First-principles data

According to one-shot HSE06 on r2SCAN+rVV10 orbitals and geometries, a freestanding Hf0.5Zr0.5O2 membrane with (100) faces and 6 cation layers, derived from the monoclinic P21/c polymorph (Hf and Zr in alternate planes, with 1 HF taken up on each face per 27 Å² cell) (remark: not checked against measurements; sensitive to the arrangement of H) has an ionization energy shift with respect to the bare film (referenced to the bulk band edge, average of both faces) of 0.46 eV.
According to one-shot HSE06 on r2SCAN+rVV10 orbitals and geometries, a free-standing (110) film of 8 cation layers cut from polar orthorhombic (Pca21) ZrO2 (polar axis c, with 3 H2O taken up on each face per 37 Å² cell) (remark: not checked against measurements; sensitive to the arrangement of H) has an ionization energy shift with respect to the bare film (referenced to the bulk band edge, average of both faces) of -0.23 eV.
At the one-shot HSE06 on r2SCAN+rVV10 orbitals and geometries level, a free-standing (100) film of 6 cation layers cut from monoclinic (P21/c) HfO2 (with 1 HF taken up on each face per 27 Å² cell) (remark: not checked against measurements; sensitive to the arrangement of H) shows an ionization energy shift with respect to the bare film (referenced to the bulk band edge, average of both faces) of 0.37 eV.